Simulation summary

With DFT (LDA), we obtain for a 2D sheet of 1T-SnSe<sub>2</sub> (1 layer) an energy of cleavage of 0.2 J/m^2. With DFT-PBE, we obtain for a (001)-oriented TiO<sub>2</sub>-II surface (No. 60) (9.9 Å film) a mean distance to the closest neighbouring atom of 1.835 Å, a slab thickness d between the centres of the outermost atoms of 9.002 Å and a shortest nearest-neighbor distance of 1.814 Å. With DFT-PBE, we obtain for a (010)-oriented PtRhO<sub>4</sub> surface (No. 65) (12.9 Å film) a vacuum work function of 6.7 eV. Calculations on a sheet of Mo3S5Se (Cm) (1 layer) with PBE+D3(BJ) yield an energy of cleavage of 0.5 J/m^2. With DFT-r2SCAN, we obtain for a (010)-oriented Ga<sub>2</sub>AsP surface (No. 8) (17.6 Å film) an ionisation energy of 5.3 eV. Calculations on a (100) thin film of IrO<sub>2</sub> (about 11 Å thick, with S for the outermost O) with DFT-PBEsol yield a near-Fermi-level density of states (DOS, window half-width ≈ 0.2 eV) of 0.613 states/eV per atom. With DFT-r2SCAN, we obtain for Mg3STe2 (C2/m) a D<sub>calc</sub> of 4.278 g cm⁻³, a mean distance to the closest neighbouring atom of 2.778 Å, an a of 20.95 Å, a lattice constant b of 4.037 Å, a c of 7.007 Å and a β angle of the conventional unit cell of 109.4 degrees. Calculations on Al<sub>2</sub>Ga<sub>3</sub>P<sub>5</sub> (No. 160) with revPBE yield a calculated band gap E<sub>g</sub> of 1.7 eV. With rev-vdW-DF2, we obtain for W4S3Te5 (Cm) a ΔH<sub>f</sub> of -0.3 eV/atom. With DFT-PBE, we obtain for a (010)-oriented MoWNb<sub>2</sub> surface (No. 35) (4.6 Å film) a mean distance to the closest neighbouring atom of 2.647 Å, a slab thickness d between the centres of the outermost atoms of 2.334 Å and a shortest nearest-neighbor distance of 2.506 Å. With revPBE+U, we obtain for Ti<sub>2</sub>PbCaO<sub>6</sub> (No. 25) a calculated band gap E<sub>g</sub> of 3.1 eV. With DFT-PBEsol, we obtain for a (100)-oriented IrWO<sub>4</sub> surface (No. 113) (6.9 Å film) a vacuum work function of 5.2 eV.